Simulation summary

At the PBE+U level, NiMnK₂F₈ (P2₁/c, monoclinic) shows a theoretical lowest unoccupied minus highest occupied band energy on the Brillouin-zone sampling grid (can exceed the band gap, 0 if smaller than 0.1 eV) of 1.43 eV. According to PBE+U, VSr₂TeO₆ (R3̄m, rhombohedral) has a theoretical lowest unoccupied minus highest occupied band energy on the Brillouin-zone sampling grid (can exceed the band gap, 0 if smaller than 0.1 eV) of 0.34 eV. According to r²SCAN, Hg₂FeF₆ (P3̄m1, trigonal) has a theoretical lowest unoccupied minus highest occupied band energy on the Brillouin-zone sampling grid (can exceed the band gap, 0 if smaller than 0.1 eV) of 0.00 eV. At the PBE+U level, NiCr₃Co₂O₈ (R3̄m, rhombohedral) shows a theoretical lowest unoccupied minus highest occupied band energy on the Brillouin-zone sampling grid (can exceed the band gap, 0 if smaller than 0.1 eV) of 0.00 eV. According to r²SCAN, NiLi₅Si₂O₈ (C2, monoclinic) has a theoretical lowest unoccupied minus highest occupied band energy on the Brillouin-zone sampling grid (can exceed the band gap, 0 if smaller than 0.1 eV) of 1.19 eV. At the PBE+U level, MoNi₅O₈ (C2/m, monoclinic) shows a theoretical lowest unoccupied minus highest occupied band energy on the Brillouin-zone sampling grid (can exceed the band gap, 0 if smaller than 0.1 eV) of 1.08 eV. According to PBE+U, V₄Fe₃CrO₁₆ (C2, monoclinic) has a theoretical lowest unoccupied minus highest occupied band energy on the Brillouin-zone sampling grid (can exceed the band gap, 0 if smaller than 0.1 eV) of 2.02 eV. At the r²SCAN level, Mn₄CdSr₃O₈ (Pmmm, orthorhombic) shows a theoretical lowest unoccupied minus highest occupied band energy on the Brillouin-zone sampling grid (can exceed the band gap, 0 if smaller than 0.1 eV) of 0.00 eV. According to r²SCAN, Fe₃LaSrO₇ (Cmm2, orthorhombic) has a theoretical lowest unoccupied minus highest occupied band energy on the Brillouin-zone sampling grid (can exceed the band gap, 0 if smaller than 0.1 eV) of 1.91 eV. At the GGA-PBE level, Ni₉PrMg₂ (R3̄m, rhombohedral) (remark: 4f levels left out) shows a theoretical lowest unoccupied minus highest occupied band energy on the Brillouin-zone sampling grid (can exceed the band gap, 0 if smaller than 0.1 eV) of 0.00 eV. At the GGA-PBE level, CdFe₂La₂ (Pbam, orthorhombic) shows a theoretical lowest unoccupied minus highest occupied band energy on the Brillouin-zone sampling grid (can exceed the band gap, 0 if smaller than 0.1 eV) of 0.00 eV. According to PBE+U, Ga₂Mn₂In₂O₉ (Pbam, orthorhombic) has a theoretical lowest unoccupied minus highest occupied band energy on the Brillouin-zone sampling grid (can exceed the band gap, 0 if smaller than 0.1 eV) of 0.54 eV. At the GGA-PBE level, Ga₆CrLa₄Ge₆ (Im3̄m, cubic) shows a theoretical lowest unoccupied minus highest occupied band energy on the Brillouin-zone sampling grid (can exceed the band gap, 0 if smaller than 0.1 eV) of 0.00 eV. According to PBE+U, CrRuBa₃O₇ (I4mm, tetragonal) has a theoretical lowest unoccupied minus highest occupied band energy on the Brillouin-zone sampling grid (can exceed the band gap, 0 if smaller than 0.1 eV) of 0.00 eV. At the r²SCAN level, AgMnFeF6 (P321) shows a theoretical lowest unoccupied minus highest occupied band energy on the Brillouin-zone sampling grid (can exceed the band gap, 0 if smaller than 0.1 eV) of 1.16 eV. At the r²SCAN level, Ag2CoF5 (C2/c) shows a theoretical lowest unoccupied minus highest occupied band energy on the Brillouin-zone sampling grid (can exceed the band gap, 0 if smaller than 0.1 eV) of 0.54 eV. At the PBE+U level, Co₂Rh₃LiO₈ (R3m, rhombohedral) shows a theoretical lowest unoccupied minus highest occupied band energy on the Brillouin-zone sampling grid (can exceed the band gap, 0 if smaller than 0.1 eV) of 0.00 eV. According to PBE+U, ZrFeLi₂F₈ (I4̄, tetragonal) has a theoretical lowest unoccupied minus highest occupied band energy on the Brillouin-zone sampling grid (can exceed the band gap, 0 if smaller than 0.1 eV) of 4.06 eV. At the r²SCAN level, Mn₂Ba₃O₅F₂ (I4/mmm, tetragonal) shows a theoretical lowest unoccupied minus highest occupied band energy on the Brillouin-zone sampling grid (can exceed the band gap, 0 if smaller than 0.1 eV) of 0.00 eV. According to GGA-PBE, La2MnSn4 (Cmmm) has a theoretical lowest unoccupied minus highest occupied band energy on the Brillouin-zone sampling grid (can exceed the band gap, 0 if smaller than 0.1 eV) of 0.00 eV. At the PBE+U level, NbMn₃Li₂O₈ (Cc, monoclinic) shows a theoretical lowest unoccupied minus highest occupied band energy on the Brillouin-zone sampling grid (can exceed the band gap, 0 if smaller than 0.1 eV) of 1.41 eV. At the PBE+U level, Zn₂EuGe₂ (P4/nmm, tetragonal) shows a theoretical lowest unoccupied minus highest occupied band energy on the Brillouin-zone sampling grid (can exceed the band gap, 0 if smaller than 0.1 eV) of 0.00 eV. According to GGA-PBE, Ni₂Fe₄Ge₅ (C2/m, monoclinic) has a theoretical lowest unoccupied minus highest occupied band energy on the Brillouin-zone sampling grid (can exceed the band gap, 0 if smaller than 0.1 eV) of 0.00 eV. According to PBE+U, GdPdGa (Pbcm) has a theoretical lowest unoccupied minus highest occupied band energy on the Brillouin-zone sampling grid (can exceed the band gap, 0 if smaller than 0.1 eV) of 0.00 eV.